| crystal | system | method | remark | result |
|---|---|---|---|---|
| SiO2 on (1-100) 4H-SiC | C atom (bonded to 4 Si at 1.88 to 1.89 Å; 6.4 Å into the 4H-SiC from the interface) in a stack | HSE06 ΔSCF | atoms' shifts narrowly missed their lab check; one small model of the interface | carbon 1s binding energy minus its average over the interior of the 4H-SiC -0.01 eV |
| hydroxyl-terminated α-Al2O3(0001) at a bridging OH coverage of 15.3 nm⁻² | C atom (in C10H14IrO4; bonded to H and 2 C; C-C 1.39 to 1.42 Å) of the adsorbed product of the step O-H* + Ir(acac)3 → O-Ir(acac)2* + Hacac, surface coverage 0.73 nm⁻² | r2SCAN ΔSCF on r2SCAN+rVV10 geometries | not checked against measurements; the product may have lower forms | core-level C 1s binding-energy shift (relative to C bonded to H and 2 C in gaseous Ir(acac)3) -1.23 eV; initial-state part of the C 1s shift (relative to C bonded to H and 2 C in gaseous Ir(acac)3) -0.56 eV; final-state (screening) part of the C 1s shift (relative to C bonded to H and 2 C in gaseous Ir(acac)3) -0.67 eV |
| amorphous SiO2 with 4.1 Si-CH3 per nm² | C atom (in a molecule with no bond to the surface; bonded to H and 2 N; C-N 1.32 to 1.36 Å) of intact adsorbed 1,2,4-triazole, coverage 0.69 per nm² | PBEsol ΔSCF on r2SCAN+rVV10 geometries | not checked against measurements; one small patch, and a learned potential made the glass | core-level C 1s binding-energy shift (relative to C bonded to H and 2 N in gaseous triazole, 1.32 and 1.36 Å from its heavy neighbours) -1.72 eV |
| clean Mo(110) surface | C atom (bonded to 2 H, N and C) of intact adsorbed BuNH2, surface coverage 0.89 nm⁻² | r2SCAN ΔSCF on r2SCAN+rVV10 geometries | not checked against measurements | core-level C 1s binding-energy shift (relative to C bonded to 2 H, N and C in gaseous BuNH2, after adding the adsorbate-free surface's work function) -0.53 eV; initial-state part of the C 1s shift (relative to C bonded to 2 H, N and C in gaseous BuNH2, after adding the adsorbate-free surface's work function) 1.86 eV; final-state (screening) part of the C 1s shift (relative to C bonded to 2 H, N and C in gaseous BuNH2, after adding the adsorbate-free surface's work function) -2.39 eV |
| hydroxylated (-111) surface of monoclinic HfO2 with 2.3 terminal and 2.3 bridging OH groups per nm² | C atom (bonded to 3 H and N; one of 3 alike) of intact adsorbed Hf(NEtMe)4, surface coverage 0.76 nm⁻² | HSE06 ΔSCF on r2SCAN+rVV10 geometries | not checked against measurements | ΔBE(C 1s) relative to C bonded to 3 H and 1 N in Hf(NEtMe)4(g) -0.52 eV |
| bare Rh(111) | C atom (in C2H5; bonded to 2 H and C, and to 2 Rh of the surface) of reacted ZnEt2 (split into C2H5Zn (on Rh) and C2H5 (on Rh)), coverage 1.01 per nm² | r2SCAN ΔSCF on r2SCAN+rVV10 geometries | not checked against measurements; other products may be lower | core-level C 1s binding-energy shift (relative to C bonded to 2 H, C and Zn in gaseous ZnEt2, after adding the adsorbate-free surface's work function) -0.46 eV; initial-state part of the C 1s shift (relative to C bonded to 2 H, C and Zn in gaseous ZnEt2, after adding the adsorbate-free surface's work function) 2.61 eV; final-state (screening) part of the C 1s shift (relative to C bonded to 2 H, C and Zn in gaseous ZnEt2, after adding the adsorbate-free surface's work function) -3.07 eV |
| TiN(100) (clean surface) | C atom (bonded to 2 O, and to N of the surface) of intact adsorbed CO2, surface coverage 0.86 nm⁻² | PBEsol ΔSCF on r2SCAN+rVV10 geometries | not checked against measurements | C 1s chemical shift from carbon bonded to 2 O in the free CO2 molecule, vacuum-referenced by adding the adsorbate-free surface's work function -6.47 eV |
| bare W(110) | C atom (in C4F3; bonded to F and C, and to 3 W of the surface) of reacted hexafluorobutadiene (split into 3 × F (on W) and C4F3 (on W)), coverage 0.88 per nm² | PBEsol ΔSCF on r2SCAN+rVV10 geometries | not checked against measurements; other products may be lower | C 1s XPS chemical shift vs. C bonded to 2 F and C in C4F6 vapor with the adsorbate-free substrate's work function added -5.17 eV |
| Ir(111) surface with a 1/4 ML (2×2) oxygen overlayer in fcc hollow sites | C atom (in C2H5; bonded to 2 H and C, and to O of the surface) of reacted GaEt3 (split into C2H5Ga (on Ir and O), C2H5 (on O) and C2H5 (on Ir)), surface coverage 0.98 nm⁻² | r2SCAN ΔSCF on r2SCAN+rVV10 geometries | not checked against measurements; other products may be lower | core-level C 1s binding-energy shift (relative to C bonded to 2 H, C and Ga in gaseous GaEt3, after adding the adsorbate-free surface's work function) 1.60 eV; initial-state part of the C 1s shift (relative to C bonded to 2 H, C and Ga in gaseous GaEt3, after adding the adsorbate-free surface's work function) 3.24 eV; final-state (screening) part of the C 1s shift (relative to C bonded to 2 H, C and Ga in gaseous GaEt3, after adding the adsorbate-free surface's work function) -1.64 eV |
| bare Si0.5Ge0.5(100), with buckled dimers (p(2×2)) | C atom (bonded to H, N and C; one of 2 alike) of intact adsorbed pyridine, coverage 0.82 per nm² | HSE06 ΔSCF on r2SCAN+rVV10 geometries | not checked against measurements; one random arrangement of the alloy; less sure, as electrons probably drifted into a level that the hole pulls down | core-level C 1s binding-energy shift (relative to C bonded to H, N and C in gaseous pyridine) -0.36 eV |
| β-Si3N4(0001) with 6.0 NH2 and 6.0 NH per nm² | C atom (in C5H13O2Si; bonded to 2 H and 2 C) of the adsorbed product of the step N-H* + Si(nPr)(OMe)3 → N-Si(nPr)(OMe)2* + MeOH, coverage 0.67 per nm² | PBEsol ΔSCF on r2SCAN+rVV10 geometries | not checked against measurements; the product may have lower forms | core-level C 1s binding-energy shift (relative to C bonded to 2 H and 2 C in gaseous Si(nPr)(OMe)3) -1.37 eV |
| 0.25 ML O(hcp)/Ru(0001)-(2×2) | C atom (bonded to 3 H and B; C-B 1.64 Å) of intact adsorbed BMe3, surface coverage 0.99 nm⁻² | PBEsol ΔSCF on r2SCAN+rVV10 geometries | not checked against measurements | core-level C 1s binding-energy shift (relative to C bonded to 3 H and B in gaseous BMe3, after adding the adsorbate-free surface's work function) -1.96 eV |
| silicon | complex formed by substitutional Bi and substitutional C, charge -1, atom: C with 3 Si at 1.88 to 1.90 Å, part of the defect | r2SCAN ΔSCF | such values missed their lab check; one k-point can split like atoms by about 0.3 eV | C 1s binding energy minus that of carbon substituting for silicon in charge state 0 -1.97 eV; C 1s BE shift due to initial-state effects, relative to the C-on-Si defect at q = 0 -1.60 eV; final-state screening term in ΔEB(C 1s) relative to C_Si(q = 0) -0.37 eV |
| pristine NiSi(010) in the Pnma setting with b as the smallest lattice parameter | C atom (bonded to 3 H and C) of intact adsorbed EtOH, surface coverage 0.89 nm⁻² | PBEsol ΔSCF on r2SCAN+rVV10 geometries | not checked against measurements; the thin slab distorts; the surface is metastable, as it has a lower form; the hole is probably overscreened in this small cell | core-level C 1s binding-energy shift (relative to C bonded to 3 H and C in gaseous EtOH, after adding the adsorbate-free surface's work function) -0.50 eV |
| 4H-silicon carbide | complex formed by a C-site vacancy and the H interstitial, 4H polytype, charge +3, on the C site with 4 Si at 1.89 Å, atom: C with 4 Si at 1.82 to 1.94 Å, 3.1 Å from the defect | PBEsol ΔSCF on r2SCAN geometries | such values missed their lab check | C 1s binding energy shift with respect to the corresponding site in the pristine bulk 1.40 eV; C 1s core-level shift with respect to the site-averaged pristine bulk value 1.43 eV |
| bare RuAl(110) | C atom (bonded to 2 H, C and Al, and to Ru of the surface; C-C 1.53 Å, C-Al 2.01 Å, C-surface Ru 2.52 Å) of intact adsorbed AlEt3, coverage 1.00 per nm² | r2SCAN ΔSCF on r2SCAN+rVV10 geometries | not checked against measurements | core-level C 1s binding-energy shift (relative to C bonded to 2 H, C and Al in gaseous AlEt3, after adding the adsorbate-free surface's work function) -1.24 eV; initial-state part of the C 1s shift (relative to C bonded to 2 H, C and Al in gaseous AlEt3, after adding the adsorbate-free surface's work function) 1.31 eV; final-state (screening) part of the C 1s shift (relative to C bonded to 2 H, C and Al in gaseous AlEt3, after adding the adsorbate-free surface's work function) -2.55 eV |
| clean Cu(111) surface | C atom (bonded to 3 H and C; one of 3 alike) of intact adsorbed GaEt3, surface coverage 1.14 nm⁻² | r2SCAN ΔSCF on r2SCAN+rVV10 geometries | not checked against measurements | C 1s core-level shift vs. C bonded to 3 H and C in gaseous TEGa (adsorbate-free surface work function added) -1.51 eV; initial-state part of the C 1s shift (relative to C bonded to 3 H and C in gaseous GaEt3, after adding the adsorbate-free surface's work function) 0.68 eV; final-state (screening) part of the C 1s shift (relative to C bonded to 3 H and C in gaseous GaEt3, after adding the adsorbate-free surface's work function) -2.19 eV |
| AlN(10-10) (clean surface) | C atom (in C5H7O2; bonded to 3 H and C; C-C 1.53 Å) of reacted acetylacetone (enol) (split into C5H7O2 (on Al and N) and H (on N)), surface coverage 1.08 nm⁻² | PBEsol ΔSCF on r2SCAN+rVV10 geometries | not checked against measurements; other products may be lower | shift in carbon 1s binding energy from that of carbon bonded to 3 H and one C and lying 1.50 Å from its heavy neighbour in gaseous acetylacetone (Hacac) -2.16 eV |
| bare anatase TiO2(101) | C atom (in C3H9Si; bonded to 3 H and Si; one of 3 alike) of reacted SiMe3Cl (split into C3H9Si (on O) and Cl (on Ti)), coverage 0.86 per nm² | HSE06 ΔSCF on r2SCAN+rVV10 geometries | not checked against measurements; other products may be lower | C 1s photoelectron line shift in binding energy, with C coordinated to 3 H and one Si in TMCS vapor set to zero -0.80 eV |
| hydroxyl-covered wurtzite-type ZnO(0001) bearing 5.6 bridge-bonded OH groups per square nanometer | C atom (in C2F3O2; bonded to 2 O and C) of the adsorbed product of the step OH* + CF3COOH → O2CCF3* + H2O, surface coverage 0.92 nm⁻² | HSE06 ΔSCF on r2SCAN+rVV10 geometries | not checked against measurements; the slab has an unscreened polarization field; the product may have lower forms; less sure, as electrons probably drifted into a level that the hole pulls down | ΔEB(C 1s) relative to C coordinated by 2 O and one C in CF3COOH gas -4.04 eV |
| GaAs(110) (clean surface) | C atom (bonded to 2 O and C) of intact adsorbed acetic acid, surface coverage 0.74 nm⁻² | r2SCAN ΔSCF on r2SCAN+rVV10 geometries | not checked against measurements; less sure, as electrons probably drifted into a level that the hole pulls down | ΔEB(C 1s) relative to C coordinated by 2 O and one C in AcOH gas -1.61 eV; C 1s final-state shift vs. C with 2 O and one C as nearest neighbors in AcOH vapor -3.37 eV |
| clean Pd(111) surface | C atom (in C3H9Si; bonded to 3 H and Si; one of 3 alike) of the adsorbed product of the step SiMe3(NMe2) → SiMe3* + NMe2*, surface coverage 0.95 nm⁻² | RPBE ΔSCF on r2SCAN+rVV10 geometries | not checked against measurements; the product may have lower forms | C 1s binding energy plus the adsorbate-free surface's work function, minus the 1s binding energy of C bonded to 3 H and one Si in gas-phase Me3SiNMe2 -1.19 eV |
| pristine monoclinic ZrO2(-111) | C atom (bonded to 3 H and Si; one of 6 alike) of intact adsorbed SiMe3(NHSiMe3), surface coverage 0.75 nm⁻² | PBEsol ΔSCF on r2SCAN+rVV10 geometries | not checked against measurements; at best metastable, as a reacted form is lower | core-level C 1s binding-energy shift (relative to C bonded to 3 H and Si in gaseous SiMe3(NHSiMe3)) -0.04 eV |
| GaN(10-10) with one NH2 on each surface Ga atom and one H on each surface N atom | C atom (in C6H6N; bonded to H and 2 C; one of 5 alike) of the adsorbed product of the step NH2* + aniline → NHPh* + NH3, surface coverage 1.01 nm⁻² | PBEsol ΔSCF on r2SCAN+rVV10 geometries | not checked against measurements; the product may have lower forms | core-level C 1s binding-energy shift (relative to C bonded to H and 2 C in gaseous aniline, 1.39 and 1.40 Å from its heavy neighbours) -1.73 eV |
| hydroxylated MgO(111) substrate with 13.1 × 10¹⁴ bridging OH groups/cm² | C atom (in C3H9Si; bonded to 3 H and Si; one of 3 alike) of the adsorbed product of the step O-H* + SiMe3(NMe2) → O-SiMe3* + HNMe2, surface coverage 1.09 nm⁻² | PBEsol ΔSCF on r2SCAN+rVV10 geometries | not checked against measurements; the product may have lower forms | C 1s core-level shift relative to C bonded to 3 H and one Si in gas-phase SiMe3(NMe2) -1.79 eV |
| clean surface of InGaZnO4 in the amorphous phase | C atom (bonded to H, 2 C and Hf; one of 5 alike) of intact adsorbed HfCp(NMe2)3, surface coverage 0.86 nm⁻² | PBEsol ΔSCF on r2SCAN+rVV10 geometries | not checked against measurements; one small patch, and a learned potential made the glass | C 1s core-level shift with respect to C bound to H, 2 C and Hf in gas-phase CpHf(NMe2)3 0.77 eV |
| structurally distorted (100)-oriented cubic TaN with a bare surface | C atom (in C5H7O; bonded to 3 H and C; one of 2 alike) of reacted acetylacetone (enol) (split into C5H7O (on Ta) and OH (on Ta)), surface coverage 0.65 nm⁻² | PBEsol ΔSCF on r2SCAN+rVV10 geometries | not checked against measurements; the thin slab distorts; the surface is metastable, as it has a lower form; the slab is probably too thin, so it may be 0.4 eV off; other products may be lower | core-level C 1s binding-energy shift (relative to C bonded to 3 H and C in gaseous Hacac, 1.49 Å from its heavy neighbour, after adding the adsorbate-free surface's work function) -2.99 eV |